First-principles data

Formula; System; Functional; Remark; C_Q(¹¹⁵In) [MHz]; Quadrupolar asymmetry parameter ηQ
amorphous InGaZnO4 (cooled at 270 K/ps); "In atom (bonded to 6 O; 3.76 Å from the defect) at an O vacancy holding one H (charge +1; as H on metal; the missing O was bonded to 2 In and 2 Zn; nearest metals In at 1.9 Å, In at 2.4 Å, Zn at 2.8 Å, Zn at 2.8 Å and Zn at 3.0 Å)"; r2SCAN; "such values missed their lab check, which had only other elements; a learned potential made the glass; the sign means little, as η is near 1"; 231; 0.94
amorphous indium gallium zinc oxide with an atomic ratio of In:Ga:Zn = 4:2:3; "In atom (bonded to 5 O; 3.20 Å from the defect) at an O vacancy holding one H (charge -1; as H on metal; the missing O was bonded to 1 In, 1 Ga and 2 Zn; nearest metals Zn at 1.6 Å, In at 2.0 Å, In at 2.2 Å, Zn at 2.3 Å and Ga at 3.0 Å)"; r2SCAN; "such values missed their lab check, which had only other elements; a learned potential made the glass; it may ionize in a larger cell; metals trap two of the electrons, and in HSE06 such forms are almost never as stable as charge +1"; 155; 0.57